Calculated properties

Compound  Symmetry  Functional  VRH shear modulus G [GPa]  Hill Young's modulus EH [GPa]  Stiffness matrix element C11 [GPa]  Stiffness matrix element C12 [GPa]  Stiffness matrix element C13 [GPa]  Stiffness matrix element C33 [GPa]
Mn2ZrSnO6  R3  rigid-ion Morse (force field)  90.92  231.8  285.8  106.0  123.7  262.9